{"compound": "Mo₅NbTa₄", "space_group": "P4/mmm, No. 123", "method": "r2SCAN", "interband contribution to ε_2 at 0.5 eV": 46, "interband contribution to ε_2 at 0.75 eV": 32, "interband contribution to ε_2 at 1 eV": 28, "interband contribution to ε_2 at 1.25 eV": 29, "interband contribution to ε_2 at 1.5 eV": 20, "interband contribution to ε_2 at 2 eV": 16}
{"compound": "Mn₂CdBr₆", "space_group": "C2/m, No. 12", "method": "r²SCAN+U+rVV10", "electron effective mass parallel to the layers [m_0]": 0.40, "electron effective mass m_n* (density of states) [m_0]": 0.41, "effective density of states at the conduction band edge at 300 K [cm^-3]": 6.5e+18, "splitting between the lowest CB and the next like-spin CB [eV]": 0.25, "hole effective mass [m_0]": 1.9, "m_h* (∥ layers) [m_0]": 1.3}
{"compound": "Bi₃O₁₀P₂", "space_group": "P1̄, No. 2", "method": "r2SCAN", "hydrostatic pressure coefficient of the energy gap [meV/GPa]": 17.7, "theoretical band gap volume deformation potential [eV]": -1.21, "theoretical volume deformation potential of the minimum direct band gap [eV]": -1.45, "logarithmic volume derivative of the magnetic moment": 0.34, "bulk modulus [GPa]": 68.3}
{"compound": "La3Ir2PtZn3", "space_group": "P-62m", "method": "r2SCAN", "magnitude of e²qQ/h at the Zn site [MHz]": 7.47, "highest NQR transition frequency for Zn [MHz]": 2.22}
{"compound": "Ni₃PoO₆", "space_group": "R3, No. 146", "method": "r²SCAN+U", "magnitude of the spin contribution to the nickel magnetic moment in the presence of SOC [μ_B]": 1.67, "total spin magnetization with SOC [μB per formula unit]": 2.00}
{"compound": "GaSeCl", "space_group": "Pnnm, No. 58", "method": "r²SCAN+rVV10", "cell volume per atom [Å^3/atom]": 25}
{"compound": "WAl₂O₆", "space_group": "P4₂/mnm, No. 136", "method": "r2SCAN", "electron effective mass m* [m_0]": 1.00}
{"compound": "PtNaCl₅", "space_group": "C2/c, No. 15", "method": "r²SCAN+rVV10", "number of 5d electrons per platinum atom in filled states": 8.0, "centroid of the occupied Pt 5d PDOS (E_VBM = 0) [eV]": -4.11, "number of 3p electrons per chlorine atom in filled states": 5.4, "centroid of the occupied Cl 3p PDOS (E_VBM = 0) [eV]": -2.46}